Crystal  Space group  Theory  Remark  Total magnetic moment per atom [μ_B/atom]
ZnZr2C  Cmcm, No. 63  r2SCAN meta-GGA  -  0.0
TmCuMo2O8  C2/c  r2SCAN meta-GGA  4f moments left out  0.0
RuSnBa3O7  I4mm, No. 107  r2SCAN meta-GGA  the magnetic order is undecided  0.2
YMoO3  Pnma  r2SCANh  -  0.0